Computed values

The (100) surface plane of CGeSi$_{2}$ (P$\bar{4}$m2, tetragonal) (15.6-Å-thick slab) was studied in r²SCAN (remark: doubtful), where its work function equals 4.49 eV.
B substituting for C in Hf3CN2 (C2/m) (1 in 5) was studied in PBEsol, where its density of states within about 0.4 eV of the Fermi level equals 0.237 states/eV per atom.
The (010) surface plane of HfNTi (Cmmm, orthorhombic) (11.2-Å-thick slab) was studied in PET-OMat-S (machine-learned potential), where its surface energy equals 2.22 J/m².
A (11$\bar{2}$0)-oriented film of Bi (thickness of about 12 Å, with substitution of the outermost Bi by Sn) was studied in PBEsol, where its work function equals 4.02 eV.
Within r²SCAN, an indium atom occupying a cadmium lattice site in spinel CdCr$_{2}$O$_{4}$ (Fd$\bar{3}$m, cubic) (on 1 of 4 sublattice sites) is found to have a lattice constant a of 8.654 Å, a mean distance from the doped site to its 4 nearest neighbours of 2.115 Å and a change in volume per atom of 0.588 %.
Within r²SCAN+D3(BJ), a neutral phosphorus-site vacancy (site 3 of 4) in Al$_{3}$AsB$_{2}$P$_{4}$ (R3m, rhombohedral) (calculated in a cell of 40 atoms) is found to have a net spin moment of the cell of 1 μB and a largest spin moment on one atom of 0.302 μB.
The (11$\bar{2}$0) surface plane of wurtzite AlAs (P6$_{3}$mc, hexagonal) (10.1-Å-thick slab) was studied in r²SCAN, where its electron affinity equals 3.82 eV. Measurements on AlAs (F-43m) find an electron affinity of 3.5 eV (300 K).
The (11$\bar{2}$0) surface plane of ordered Mg$_{0.25}$Cd$_{0.5}$Zn$_{0.25}$S (P3m1, trigonal) (6.0-Å-thick slab) was studied in PBEsol, where its ionization energy equals 6.09 eV.
An isolated sheet of ordered Hf$_{0.75}$Zr$_{0.25}$Se$_{2}$ (P$\bar{3}$m1, trigonal) (1 layer thick) was studied in LDA, where its ionization energy equals 5.74 eV.
Li substituting for Ag in L11 PtAg (R-3m) (12.5% Li) was studied in vdW-DF2, where its density of states within about 0.4 eV of the Fermi level equals 0.427 states/eV per atom.
Within mBJ, thenardite (Na$_{2}$O$_{4}$S) (remark: doubtful) is found to have a hole mass (harmonic mean over directions) of 8.820 m_e.
An arsenic atom occupying a silicon lattice site (site 6 of 7) in ordered Ge$_{0.3}$Si$_{0.7}$ (Cm, monoclinic) (on 1 of 21 sublattice sites) was studied in GFN1-xTB (tight binding), where its computed widest gap near the Fermi level equals 0.353 eV and its computed gap between filled and empty levels equals 0.000 eV. When Ge0.3Si0.7 (alloy, amorphous) is measured, the optical gap is 1.55 eV (film, hydrogenated (a-Si1-xGex:H), glow discharge).